First-principles data

compound; space group; method; result
LaSc2Al; P4/mmm; r²SCAN; "bare Drude plasma energy 3.21 eV; lowest plasmon energy 12.29 eV; localised surface plasmon Q factor (−ε1/ε2) for 633 nm light 0.30; total solar absorptance of an opaque surface 36 %; visible light transmittance of a 10 nm film 20 %; ⟨ε2^inter⟩ (800–2500 nm) 46"
Pd5SbSe2; I4/mmm, #139; r2SCAN+rVV10; "bare Drude plasma energy 4.01 eV; minimum unscreened ħω_p over polarizations 2.40 eV; lowest plasmon energy 13.72 eV; total solar absorptance of an opaque surface 43 %; visible light transmittance of a 10 nm film 20 %; spectral extent of optical hyperbolicity 0.00 eV"
Lu3Be2Si4; C2/m, #12; r²SCAN; "bare Drude plasma energy 4.19 eV; minimum unscreened ħω_p over polarizations 3.59 eV; lowest plasmon energy 16.85 eV; total solar absorptance of an opaque surface 47 %; visible light transmittance of a 10 nm film 18 %; spectral extent of optical hyperbolicity 0.00 eV"
YCo2Sb2; I4/mmm, #139; r²SCAN; "bare Drude plasma energy 4.01 eV; minimum unscreened ħω_p over polarizations 3.63 eV; lowest plasmon energy 16.04 eV; total solar absorptance of an opaque surface 50 %; visible light transmittance of a 10 nm film 30 %; spectral extent of optical hyperbolicity 0.00 eV"
ScHf5P6; C2/m; r²SCAN; "bare Drude plasma energy 5.73 eV; minimum unscreened ħω_p over polarizations 5.25 eV; lowest plasmon energy 19.39 eV; total solar absorptance of an opaque surface 41 %; visible light transmittance of a 10 nm film 45 %; spectral extent of optical hyperbolicity 0.00 eV"
Ca2Ir3Al9; Cmcm, #63; r²SCAN; "bare Drude plasma energy 3.38 eV; minimum unscreened ħω_p over polarizations 2.45 eV; lowest plasmon energy 2.00 eV; width of the transparent region above the plasmon frequency 0.00 eV; total solar absorptance of an opaque surface 49 %; visible light transmittance of a 10 nm film 45 %"
LaPt7Sb2P2; I4/mmm; r²SCAN; "bare Drude plasma energy 3.98 eV; minimum unscreened ħω_p over polarizations 3.41 eV; lowest plasmon energy 15.71 eV; localised surface plasmon Q factor (−ε1/ε2) for 633 nm light 0.11; total solar absorptance of an opaque surface 39 %; visible light transmittance of a 10 nm film 23 %"
V6CrAl; Pm-3, #200; r²SCAN; "bare Drude plasma energy 2.71 eV; lowest plasmon energy 20.24 eV; localised surface plasmon Q factor (−ε1/ε2) for 633 nm light 0.22; total solar absorptance of an opaque surface 35 %; visible light transmittance of a 10 nm film 16 %; ⟨ε2^inter⟩ (800–2500 nm) 65"